{"formula": "trigonal WMo2Te6", "sg": "P3m1, trigonal", "case": "mobile electrons", "xc": "HSE06 + SOC", "thermoelectric power (TEP) at 900 K with doping of 1e+18 per cubic centimetre [μV K⁻¹]": -406, "thermoelectric power (TEP) at 900 K with doping of 1e+19 per cubic centimetre [μV K⁻¹]": -529, "thermoelectric power (TEP) at 900 K with doping of 1e+20 per cubic centimetre [μV K⁻¹]": -338, "thermoelectric power (TEP) at 900 K with doping of 1e+21 per cubic centimetre [μV K⁻¹]": -155}
{"formula": "beta-bismuth triborate", "case": "mobile electrons", "xc": "r²SCAN + SOC", "remark": "The electrons are so heavy that they may hop rather than move in bands, which the calculation assumes", "thermoelectric power (TEP) at 900 K with doping of 1e+18 per cubic centimetre [μV K⁻¹]": -795, "thermoelectric power (TEP) at 900 K with doping of 1e+19 per cubic centimetre [μV K⁻¹]": -597, "thermoelectric power (TEP) at 900 K with doping of 1e+20 per cubic centimetre [μV K⁻¹]": -398, "thermoelectric power (TEP) at 900 K with doping of 1e+21 per cubic centimetre [μV K⁻¹]": -194}
{"formula": "tetragonal AuInTe2", "sg": "I-42m, tetragonal", "case": "mobile electrons", "xc": "r²SCAN + SOC", "thermoelectric power (TEP) at 900 K with doping of 1e+18 per cubic centimetre [μV K⁻¹]": -558, "thermoelectric power (TEP) at 900 K with doping of 1e+19 per cubic centimetre [μV K⁻¹]": -365, "thermoelectric power (TEP) at 900 K with doping of 1e+20 per cubic centimetre [μV K⁻¹]": -202, "thermoelectric power (TEP) at 900 K with doping of 1e+21 per cubic centimetre [μV K⁻¹]": -80}
{"formula": "MgZnO2", "sg": "Pmc21", "case": "holes", "xc": "HSE06 + SOC", "thermoelectric power (TEP) at 900 K with doping of 1e+18 per cubic centimetre [μV K⁻¹]": 858, "thermoelectric power (TEP) at 900 K with doping of 1e+19 per cubic centimetre [μV K⁻¹]": 660, "thermoelectric power (TEP) at 900 K with doping of 1e+20 per cubic centimetre [μV K⁻¹]": 462, "thermoelectric power (TEP) at 900 K with doping of 1e+21 per cubic centimetre [μV K⁻¹]": 267}
{"formula": "rhombohedral Mg3MoO6", "sg": "R-3, rhombohedral", "case": "mobile electrons", "xc": "HSE06 + SOC", "thermoelectric power (TEP) at 900 K with doping of 1e+18 per cubic centimetre [μV K⁻¹]": -845, "thermoelectric power (TEP) at 900 K with doping of 1e+19 per cubic centimetre [μV K⁻¹]": -646, "thermoelectric power (TEP) at 900 K with doping of 1e+20 per cubic centimetre [μV K⁻¹]": -448, "thermoelectric power (TEP) at 900 K with doping of 1e+21 per cubic centimetre [μV K⁻¹]": -249}
{"formula": "monoclinic AgBiO2", "sg": "P21/m, monoclinic", "case": "mobile electrons", "xc": "HSE06 + SOC", "thermoelectric power (TEP) at 900 K with doping of 1e+18 per cubic centimetre [μV K⁻¹]": -553, "thermoelectric power (TEP) at 900 K with doping of 1e+19 per cubic centimetre [μV K⁻¹]": -356, "thermoelectric power (TEP) at 900 K with doping of 1e+20 per cubic centimetre [μV K⁻¹]": -175, "thermoelectric power (TEP) at 900 K with doping of 1e+21 per cubic centimetre [μV K⁻¹]": -85}
{"formula": "tetragonal ZnAl2GeN4", "sg": "I-42m, tetragonal", "case": "holes", "xc": "HSE06 + SOC", "thermoelectric power (TEP) at 900 K with doping of 1e+18 per cubic centimetre [μV K⁻¹]": 838, "thermoelectric power (TEP) at 900 K with doping of 1e+19 per cubic centimetre [μV K⁻¹]": 640, "thermoelectric power (TEP) at 900 K with doping of 1e+20 per cubic centimetre [μV K⁻¹]": 442, "thermoelectric power (TEP) at 900 K with doping of 1e+21 per cubic centimetre [μV K⁻¹]": 252}
{"formula": "rhombohedral TlYS2", "sg": "R-3m, rhombohedral", "case": "mobile electrons", "xc": "r²SCAN + SOC", "thermoelectric power (TEP) at 900 K with doping of 1e+18 per cubic centimetre [μV K⁻¹]": -751, "thermoelectric power (TEP) at 900 K with doping of 1e+19 per cubic centimetre [μV K⁻¹]": -553, "thermoelectric power (TEP) at 900 K with doping of 1e+20 per cubic centimetre [μV K⁻¹]": -356, "thermoelectric power (TEP) at 900 K with doping of 1e+21 per cubic centimetre [μV K⁻¹]": -172}
{"formula": "baddeleyite-type NbON", "sg": "P21/c", "case": "holes", "xc": "HSE06 + SOC", "thermoelectric power (TEP) at 900 K with doping of 1e+18 per cubic centimetre [μV K⁻¹]": 816, "thermoelectric power (TEP) at 900 K with doping of 1e+19 per cubic centimetre [μV K⁻¹]": 618, "thermoelectric power (TEP) at 900 K with doping of 1e+20 per cubic centimetre [μV K⁻¹]": 420, "thermoelectric power (TEP) at 900 K with doping of 1e+21 per cubic centimetre [μV K⁻¹]": 232}
{"formula": "CaAu2(SO4)4", "sg": "C2/m", "case": "electrons", "xc": "HSE06 + SOC", "remark": "The electrons are so heavy that they may hop rather than move in bands, which the calculation assumes", "thermoelectric power (TEP) at 900 K with doping of 1e+18 per cubic centimetre [μV K⁻¹]": -829, "thermoelectric power (TEP) at 900 K with doping of 1e+19 per cubic centimetre [μV K⁻¹]": -630, "thermoelectric power (TEP) at 900 K with doping of 1e+20 per cubic centimetre [μV K⁻¹]": -432, "thermoelectric power (TEP) at 900 K with doping of 1e+21 per cubic centimetre [μV K⁻¹]": -234}
{"formula": "tetragonal Zn2SiTe4", "sg": "I-42m, tetragonal", "case": "holes", "xc": "r²SCAN + SOC", "thermoelectric power (TEP) at 900 K with doping of 1e+18 per cubic centimetre [μV K⁻¹]": 685, "thermoelectric power (TEP) at 900 K with doping of 1e+19 per cubic centimetre [μV K⁻¹]": 488, "thermoelectric power (TEP) at 900 K with doping of 1e+20 per cubic centimetre [μV K⁻¹]": 294, "thermoelectric power (TEP) at 900 K with doping of 1e+21 per cubic centimetre [μV K⁻¹]": 126}
{"formula": "rhombohedral hafnium disulfide", "sg": "R-3m, rhombohedral", "case": "mobile electrons", "xc": "r²SCAN + SOC", "remark": "The undoped crystal's own electrons and holes change the coefficient by 10 μV/K or more up to 10¹⁸ per cm³ at 900 K, and the second set's often at heavier doping and lower temperature too. Those values hang on the gap, and on giving electrons and holes the same relaxation time. r2SCAN usually makes a gap too narrow. HSE06 gives these bands a gap of 1.75 eV", "thermoelectric power (TEP) at 900 K with doping of 1e+18 per cubic centimetre [μV K⁻¹]": -682, "thermoelectric power (TEP) at 900 K with doping of 1e+19 per cubic centimetre [μV K⁻¹]": -496, "thermoelectric power (TEP) at 900 K with doping of 1e+20 per cubic centimetre [μV K⁻¹]": -301, "thermoelectric power (TEP) at 900 K with doping of 1e+21 per cubic centimetre [μV K⁻¹]": -129}
{"formula": "orthorhombic Ca3VN3", "sg": "Cmcm, orthorhombic", "case": "holes", "xc": "r²SCAN + SOC", "remark": "The undoped crystal's own electrons and holes change the coefficient by 10 μV/K or more up to 10¹⁹ per cm³ at 900 K, and the second set's often at heavier doping and lower temperature too. Those values hang on the gap, and on giving electrons and holes the same relaxation time. r2SCAN usually makes a gap too narrow. HSE06 gives these bands a gap of 1.89 eV", "thermoelectric power (TEP) at 900 K with doping of 1e+18 per cubic centimetre [μV K⁻¹]": 305, "thermoelectric power (TEP) at 900 K with doping of 1e+19 per cubic centimetre [μV K⁻¹]": 575, "thermoelectric power (TEP) at 900 K with doping of 1e+20 per cubic centimetre [μV K⁻¹]": 393, "thermoelectric power (TEP) at 900 K with doping of 1e+21 per cubic centimetre [μV K⁻¹]": 189}
{"formula": "glauberite (sodium calcium sulfate)", "case": "holes", "xc": "HSE06 + SOC", "remark": "The holes are so heavy that they may hop rather than move in bands, which the calculation assumes", "thermoelectric power (TEP) at 900 K with doping of 1e+18 per cubic centimetre [μV K⁻¹]": 848, "thermoelectric power (TEP) at 900 K with doping of 1e+19 per cubic centimetre [μV K⁻¹]": 649, "thermoelectric power (TEP) at 900 K with doping of 1e+20 per cubic centimetre [μV K⁻¹]": 451, "thermoelectric power (TEP) at 900 K with doping of 1e+21 per cubic centimetre [μV K⁻¹]": 252}
{"formula": "monoclinic calcium diphosphate", "sg": "P21/c, monoclinic", "case": "holes", "xc": "r²SCAN + SOC", "remark": "The holes are so heavy that they may hop rather than move in bands, which the calculation assumes", "thermoelectric power (TEP) at 900 K with doping of 1e+18 per cubic centimetre [μV K⁻¹]": 839, "thermoelectric power (TEP) at 900 K with doping of 1e+19 per cubic centimetre [μV K⁻¹]": 641, "thermoelectric power (TEP) at 900 K with doping of 1e+20 per cubic centimetre [μV K⁻¹]": 442, "thermoelectric power (TEP) at 900 K with doping of 1e+21 per cubic centimetre [μV K⁻¹]": 244}
{"formula": "monoclinic CaBi2O4", "sg": "C2/m, monoclinic", "case": "mobile electrons", "xc": "r²SCAN + SOC", "thermoelectric power (TEP) at 900 K with doping of 1e+18 per cubic centimetre [μV K⁻¹]": -574, "thermoelectric power (TEP) at 900 K with doping of 1e+19 per cubic centimetre [μV K⁻¹]": -377, "thermoelectric power (TEP) at 900 K with doping of 1e+20 per cubic centimetre [μV K⁻¹]": -189}